DFT results

orthorhombic IrBaK$_2$O$_5$ (space group Immm), biaxial ε$_∥$ = +1%, (001) plane by DFT-r2SCAN => strain perpendicular to the (001) plane -0.500 %